At the harmonic transition-state theory on RPBE//rev-vdW-DF2 level, the reaction Cu(Me-amd)* → Cu* + Me-amd* on Al-terminated θ-CuAl2(001) precovered with 2.7 CH3CH(CH2)CH3 per nm² (1.46 nm² cell, Me-amd: N,N'-dimethylacetamidinate) (remark: the surface itself rearranges; the saddle has no imaginary mode on a rigid slab; the search may have missed a lower arrangement of the layer; may be too fast, as any rise to the separated fragments isn't counted) shows a log10 k_fwd (s⁻¹) at 200 °C of 8.5, a log10 k_fwd (s⁻¹) at 300 °C of 9.1 and a log10 k_fwd (s⁻¹) at 400 °C of 9.6.

At the r2SCAN on HSE06 geometries level, an Y-on-Hf substitution next to a F-on-O substitution (Y_{Hf}–F_{O}) in ferroelectric orthorhombic HfO2 (charge +1, spin 1/2, on the O site with 3 Hf at a mean 2.10 Å, about C1 symmetry, nucleus: Hf with 7 O at 2.04 to 2.22 Å, 2.17 Å from the atom with the most spin) (remark: the electron may be partly the host's own; the isotropic part lacks core polarization) shows a ¹⁷⁷Hf Fermi contact hyperfine interaction of -18.9 MHz and a ¹⁷⁷Hf anisotropic hyperfine parameter b (A∥ = a + 2b) of 0.59 MHz.

According to DFT (PBEsol), polar o-phase HfO2 (Pca21, No. 29) with anion-site fractions of 3.12% N and 3.12% H (stress-free Hf32O60N2H2 supercell, uniform ferroelectric switching through the tetragonal phase) (remark: the same calculation in r2SCAN+rVV10 missed its lab check; real films switch at far lower fields) has an intrinsic switching field from the maximum slope of the energy path, forward of 18.1 MV/cm and an intrinsic coercive field from max. dE/dP along the path, backward switching of 14.8 MV/cm.

According to r2SCAN + Landauer transport, a symmetric Σ9 (221)[1-10] tilt boundary with Mn-for-Ni substitution in NiAl (CsCl prototype) (solute coverage 1.35 atoms/nm²) (remark: this method missed its lab check on pure metals' clean boundaries; a lower structure may exist; what a magnetic solute adds depends strongly on the functional; may not be converged) has a solute-induced increase in specific grain boundary resistance of -0.020 fΩ m², a specific resistance of 1.09 fΩ m², an average probability of electron reflection of 53.7 % and a G/A (Landauer) of 0.4909 ×10¹⁵ S/m².